* trigonal CsAg₂ScP₂O₈ [P-3m1]: DFT (PBEsol) (remark: without LO-TO splitting) highest zone-center phonon 1119 cm-1